DFT results

SrRhPt2Si2 (space group Cmmm) | r2SCAN | net moment: 0.00 μB per atom